We ran DFT-r2SCAN on polar orthorhombic (Pca21) Hf0.5Zr0.5O2 with Gd on 12.5% of the cation sites and F on 6.25% of the anion sites (stress-free, one quasi-random Hf14Zr14Gd4O60F4 cell, single domain, axis 1 the long one and 3 along the polarization as counted from fluorite) (remark: not checked against measurements) and found that its stiffness tensor element c11 is 345 GPa, its stiffness tensor element c22 is 372 GPa, its stiffness tensor element c33 is 365 GPa, its stiffness tensor element c23 is 129 GPa, its stiffness tensor element c13 is 108 GPa and its stiffness tensor element c12 is 138 GPa.
We ran r2SCAN+rVV10 on Hf0.25Zr0.75O2:La (Pca2₁, 12.5% cation-site substitution, 3.12% of O sites vacant for charge balance) (no applied stress, random alloy modelled by one Zr21Hf7La4O62 SQS, single-domain, axis convention: 1 the longest axis, 3 parallel to P on the fluorite-referenced branch) (remark: not checked against measurements; the polar phase is strongly distorted) and found that its stiffness tensor element c11 is 303 GPa, its stiffness tensor element c22 is 376 GPa, its stiffness tensor element c33 is 365 GPa, its stiffness tensor element c23 is 136 GPa, its stiffness tensor element c13 is 104 GPa and its stiffness tensor element c12 is 124 GPa.
When wurtzite ZnO with Cd on 8.33% of the cation sites ((0001) film at 0% biaxial strain, one quasi-random Zn44Cd4O48 cell, single domain) is calculated with DFT-PBEsol (remark: not checked against measurements; the gap is narrow, which makes responses unsure), the stiffness tensor element c11 is 194 GPa, the stiffness tensor element c12 is 121 GPa, the stiffness tensor element c13 is 108 GPa, the stiffness tensor element c33 is 204 GPa and the stiffness tensor element c44 is 34 GPa.
When wurtzite GaN with 8.33% Zn and 8.33% Hf on the cation sublattice ((0001) thin film under +2% biaxial strain, one quasirandom Ga40Zn4Hf4N48 supercell, monodomain state) is calculated with r2SCAN+rVV10 (remark: not checked against measurements), the stiffness tensor element c11 is 301 GPa, the stiffness tensor element c12 is 113 GPa, the stiffness tensor element c13 is 99 GPa, the stiffness tensor element c33 is 299 GPa and the stiffness tensor element c44 is 90 GPa.
We ran DFT-r2SCAN on HfO2:Gd (Pca2₁, 12.5% cation-site substitution, 3.12% of O sites vacant for charge balance) ((111) film, 0% biaxial strain, Hf28Gd4O62 SQS cell, single domain, axis 1 = long axis, axis 3 ∥ P (fluorite reference)) (remark: not checked against measurements) and found that its stiffness tensor element c11 is 328 GPa, its stiffness tensor element c22 is 377 GPa, its stiffness tensor element c33 is 381 GPa, its stiffness tensor element c23 is 130 GPa, its stiffness tensor element c13 is 108 GPa and its stiffness tensor element c12 is 137 GPa.
We ran DFT-PBEsol on polar orthorhombic (Pca21) HfO2 with Ag on 6.25% of the cation sites and compensating vacancies on 4.69% of the O sites (stress-free, one quasi-random Hf30Ag2O61 cell, single domain, axis 1 the long one and 3 along the polarization as counted from fluorite) (remark: not checked against measurements) and found that its stiffness tensor element c11 is 308 GPa, its stiffness tensor element c22 is 353 GPa, its stiffness tensor element c33 is 370 GPa, its stiffness tensor element c23 is 127 GPa, its stiffness tensor element c13 is 119 GPa and its stiffness tensor element c12 is 140 GPa.
We ran DFT-r2SCAN on wz-Zn0.67Mg0.33O with a cation-site Sr concentration of 16.7% (unstressed single-domain crystal, disorder represented by a single Zn24Mg16Sr8O48 quasirandom cell) (remark: not checked against measurements) and found that its stiffness tensor element c11 is 155 GPa, its stiffness tensor element c12 is 96 GPa, its stiffness tensor element c13 is 89 GPa, its stiffness tensor element c33 is 158 GPa and its stiffness tensor element c44 is 34 GPa.
When polar orthorhombic Hf0.75Zr0.25O2 with Si substituting for 6.25% of the cations (no applied stress, random alloy modelled by one Hf23Zr7Si2O64 SQS, single-domain, axis convention: 1 the longest axis, 3 parallel to P on the fluorite-referenced branch) is calculated with DFT (LDA) (remark: not checked against measurements), the stiffness tensor element c11 is 343 GPa, the stiffness tensor element c22 is 387 GPa, the stiffness tensor element c33 is 387 GPa, the stiffness tensor element c23 is 141 GPa, the stiffness tensor element c13 is 111 GPa and the stiffness tensor element c12 is 139 GPa.
We ran DFT-r2SCAN on wurtzite GaN with 8.33% Ca and 4.17% Nb on the cation sublattice (unstressed single-domain crystal, disorder represented by a single Ga42Ca4Nb2N48 quasirandom cell) (remark: not checked against measurements) and found that its stiffness tensor element c11 is 304 GPa, its stiffness tensor element c12 is 126 GPa, its stiffness tensor element c13 is 106 GPa, its stiffness tensor element c33 is 309 GPa and its stiffness tensor element c44 is 82 GPa.
When wurtzite GaN with 25% Sr and 25% Ti on the cation sublattice (unstressed single-domain crystal, disorder represented by a single Ga24Sr12Ti12N48 quasirandom cell) is calculated with DFT-PBEsol (remark: not checked against measurements), the stiffness tensor element c11 is 201 GPa, the stiffness tensor element c12 is 113 GPa, the stiffness tensor element c13 is 95 GPa, the stiffness tensor element c33 is 187 GPa and the stiffness tensor element c44 is 54 GPa.
We ran DFT-PBEsol on wurtzite GaN with Zn on 12.5% of the cation sites and Ge on 12.5% of the cation sites (stress-free, one quasi-random Ga36Zn6Ge6N48 cell, single domain) (remark: not checked against measurements) and found that its stiffness tensor element c11 is 328 GPa, its stiffness tensor element c12 is 125 GPa, its stiffness tensor element c13 is 92 GPa, its stiffness tensor element c33 is 362 GPa and its stiffness tensor element c44 is 86 GPa.